Simulation summary

Crystal; Symmetry; Method; Bulk modulus [GPa]
MgCaSr; P4/nmm, tetragonal; r2SCAN+rVV10; 19